crystal, space group, system, theory, remark, result
GaN, -, "In–N complex (In_{Ga}–N_{i}), N↑ − N↓ equivalent to 1 μB at q = 0 and 0 μB at q = -1", r²SCAN + one-dimensional multiphonon theory with HSE06 coupling, "the pair isn't bound at some charges; such values missed their lab check badly, and real capture can be far faster", direct multiphonon capture cross-section at 300 K (electron capture at charge 0) 7.1e-17 cm²
beta-Si3N4, P63/m, "P on Si's site next to a vacancy of N, on the N site with 3 Si neighbours at a mean 1.74 Å, net spin 0 μB at charge -2 and 1 μB at charge -3", HSE06 + one-dimensional multiphonon theory, "it has rearranged away from the named sites; the repulsion is overstated; such values missed their lab check badly, and real capture can be far faster", direct multiphonon capture cross-section at 300 K (electron capture at charge -2) 3.5e-20 cm²; direct multiphonon capture cross-section at 150 K (electron capture at charge -2) 1.1e-21 cm²; direct multiphonon capture cross-section at 450 K (electron capture at charge -2) 1.7e-19 cm²; direct multiphonon capture coefficient at 300 K (electron capture at charge -2) 4.8e-13 cm³/s; activation energy of the capture cross-section near 300 K (electron capture at charge -2) 0.11 eV
4H-SiC, -, "Si–H complex (Si_{C}–H_{i}), C k-site, spin moment 0 μB at q = +1, 1 μB at q = 0, not the ground-state structure at q = 0 but a metastable one", r²SCAN + one-dimensional multiphonon theory with HSE06 coupling, "one charge is never the lowest (negative U); from an extrapolated curve; such values missed their lab check badly, and real capture can be far faster", direct multiphonon capture cross-section at 300 K (electron capture at charge +1) 3e-14 cm²
HfZrO4, Pc, "F on O's site next to interstitial H, on the O site with 1 Hf + 2 Zr neighbours at a mean 2.11 Å, net spin 1 μB at charge +1 and 0 μB at charge 0, in a metastable form at charge +1", HSE06 + one-dimensional multiphonon theory, "one charge is never the lowest (negative U); other routes probably dominate; depends on where the coupling is taken; such values missed their lab check badly, and real capture can be far faster", direct multiphonon capture cross-section at 300 K (electron capture at charge +1) 3.8e-19 cm²; direct multiphonon capture cross-section at 150 K (electron capture at charge +1) 4.6e-20 cm²; direct multiphonon capture cross-section at 450 K (electron capture at charge +1) 3e-18 cm²; direct multiphonon capture coefficient at 300 K (electron capture at charge +1) 3.3e-12 cm³/s; activation energy of the capture cross-section near 300 K (electron capture at charge +1) 0.12 eV
monoclinic ZrO2, -, "Sr replacing Zr (SrZr), N↑ − N↓ equivalent to 1 μB at q = -1 and 0 μB at q = -2", DD-r²SCAN + one-dimensional multiphonon theory with HSE06 coupling, "one charge is never the lowest (negative U); the host also self-traps holes; from an extrapolated curve; near or past the s-wave limit, so it only shows fast capture; such values missed their lab check badly, and real capture can be far faster", direct multiphonon capture cross-section at 300 K (hole capture at charge -2) 1e-13 cm²
Si, -, "C–Pt complex (CSi–PtSi), N↑ − N↓ equivalent to 0 μB at q = 0 and 1 μB at q = -1", r²SCAN + one-dimensional multiphonon theory with HSE06 coupling, "such values missed their lab check badly, and real capture can be far faster", direct multiphonon capture cross-section at 300 K (electron capture at charge 0) 8.4e-16 cm²
bixbyite In2O3, -, "Ga–vacancy complex (GaIn–VIn), first In site 6-coordinate by O, mean 2.19 Å, second In site 6-coordinate by O, mean 2.19 Å, spin-only moments 3 μB (charge +2) and 2 μB (charge +1)", HISS + one-dimensional multiphonon theory with HSE06 coupling, "the same atoms are lower as another defect; from an extrapolated curve; other routes probably dominate; such values missed their lab check badly, and real capture can be far faster", direct multiphonon capture cross-section at 300 K (electron capture at charge +2) 7.4e-18 cm²
α-Al2O3, R-3c, "interstitial Ta atom (Ta_{i}), spin-polarized, total moment 2 μB at charge state -1 and 1 μB at charge state -2, not the lowest-energy structure but a metastable one at charge state -1", HISS + one-dimensional multiphonon theory with HSE06 coupling, "one charge is never the lowest (negative U); such values missed their lab check badly, and real capture can be far faster", direct multiphonon capture cross-section at 300 K (electron capture at charge -1) 1.7e-21 cm²